DFT results

Task: estimate the RPBE ΔSCF on r²SCAN+rVV10 geometries result for a surface Co atom (bonded to 9 Co, and to Mo of the adsorbate; 0.1 Å below the adsorbate-free surface's top heavy atom) beside the adsorbed product of the step MoO2Cl2 → MoO2Cl* + Cl* on bare Co(0001) (coverage 1.19 per nm²) (remark: its lab check passed, but had no case like this; its calibration, in a metal, may not carry over; the product may have lower forms; about the mean of a spin-split line).
Answer: Co 2p3/2 binding energy (referenced to the Fermi level, calibrated to one measured line) 778.47 eV

Q: What does RPBE ΔSCF on r²SCAN+rVV10 geometries give for a Co atom (bonded to 3 C and Co, and to Rh of the surface) of intact adsorbed dicobalt hexacarbonyl tert-butylacetylene on adsorbate-free Rh(111) (adsorbed at an areal density of 1.01/nm²) (remark: its lab check passed, but had no case like this; partly dissociated, with a bond stretched by over 18%; its calibration, in a metal, may not carry over; at best metastable, as a reacted form is lower; less sure for a transition metal in a compound)?
A: The Co 2p3/2 binding energy (referenced to the Fermi level, calibrated to one measured line) is 778.73 eV.

Q: What does PBEsol ΔSCF on r²SCAN+rVV10 geometries give for a surface Co atom (bonded to 7 Si, and to W of the adsorbate; 0.4 Å below the adsorbate-free surface's top heavy atom) beside intact adsorbed WCl5 on bare CoSi2(111), ending in a Si-Co-Si trilayer (coverage 0.91 per nm²) (remark: its lab check passed, but had no case like this; may be in another magnetic state; its calibration, in a metal, may not carry over; at best metastable, as a reacted form is lower)?
A: The Co 2p3/2 binding energy (referenced to the Fermi level, calibrated to one measured line) is 778.73 eV.